## ordered Cd<sub>0.5</sub>Zn<sub>0.5</sub>O (space group #129)
MACE-MPA-0 (machine-learned potential) results
volume: 16 Å³/atom

## ScNbC<sub>2</sub> (space group #166), (0001) biaxial strain, ε = +1%
AM05 results
remark: doubtful: it includes the strain energy of another functional's geometry
energy relative to the unstrained cell: 8.480 meV/atom

## ordered Mo<sub>0.5</sub>W<sub>0.5</sub>B<sub>4</sub> (space group #12), +2.4% uniaxial strain parallel to [001]
DFT-PBEsol results
longest distance from B to its first shell of neighbours: 1.951 Å
mean transverse strain: -0.443 %

## BaCaTi2O6 (space group Fm-3m), -2.4% biaxial strain in the (001) plane
PET-OMat-S+D3(BJ) (machine-learned potential) results
energy relative to the unstrained cell: 16.85 meV/atom
mean in-plane stress, positive in tension: -9.669 GPa

## Ti<sub>2</sub>SnO<sub>6</sub> (space group #21)
PBE+U results
computed band gap: 3.3 eV

## ordered InSe<sub>0.5</sub>S<sub>0.5</sub>, two-dimensional structure, ε<sub>biax</sub> = +2.4% in plane
DFT-PBEsol results
remark: doubtful
ionization potential: 6.1 eV

## PbSi<sub>3</sub>C<sub>2</sub>Ge<sub>2</sub> (space group #35)
DFT (r2SCAN) results
density of states within about 0.2 eV of the Fermi level: 0.259 states/eV per atom

## HfZr<sub>2</sub>C<sub>2</sub>N (space group #156)
DFT (LDA) results
density of states within about 0.2 eV of the Fermi level: 0.172 states/eV per atom

## Sr<sub>2</sub>LaFeO<sub>6</sub> (space group #148)
MS2 results
computed band gap: 0.9 eV

## CdCrO<sub>4</sub> (space group #141)
MACE-MPA-0 (machine-learned potential) results
remark: doubtful: the cell is unstable against strain in DFT
elastic constant C11: 126.1 GPa
elastic constant C12: 61.21 GPa
elastic constant C13: 74.28 GPa
elastic constant C33: 145.9 GPa
elastic constant C44: -46.13 GPa

## SiGeN2O (space group Cc), -1% uniaxial strain along [100]
DFT-PBE results
lattice constant a: 9.120 Å
lattice constant b: 5.698 Å
lattice constant c: 5.035 Å
density: 3.675 g/cm³
mean distance to the nearest neighbour: 1.705 Å
shortest distance from Ge to its first shell of neighbours: 1.777 Å

## Ga3Sb2As (space group P3m1), +0.75% biaxial strain in the (0001) plane
DFT-PBEsol results
volume: 27 Å³/atom

## C15 ScAl<sub>2</sub>, under an applied pressure of 2.5 GPa
DFT-PBEsol results
lowest optical phonon at the zone centre (negative if imaginary): 164.4 cm⁻¹

## ZrMn4Al8 (space group I4/mmm), at 4 GPa
DFT (r2SCAN) results
computed band gap: 0.0 eV

## WMoS2Se2 (space group P3m1), at 0.5 GPa
GFN1-xTB (tight binding) results
electron effective mass: 1.22 m_e

## ordered AlAs<sub>0.5</sub>P<sub>0.5</sub> (space group #166)
MACE-MPA-0 (machine-learned potential) results
remark: without LO-TO splitting
highest zone-center phonon: 286 cm-1